r2SCAN run on hexagonal Mn5Si3, (10-12) face finished: E_surf = 1.73 J/m2
r2SCAN+rVV10 run on Gd1 Sb2 [Cmce], (101) face finished: E_surf = 0.82 J/m2
r2SCAN run on Mg3Au6Cd [P21/m], (103) surface finished: E_surf = 0.88 J/m2
PBEsol run on Ti2VMo2 [R-3m], (01-18) surface finished: E_surf = 2.55 J/m2
r2SCAN run on Ba2 Ge1 [Pnma], (210) face finished: E_surf = 0.54 J/m2
r2SCAN run on N2 Ti3 [R-3c], (11-23) face finished: E_surf = 2.24 J/m2
r2SCAN run on Ac2 Ca5 [I4/mmm], (001) face finished: E_surf = 0.48 J/m2
r2SCAN run on Cd3Zn2TeSe4 [Imm2], (100) surface finished: E_surf = 0.31 J/m2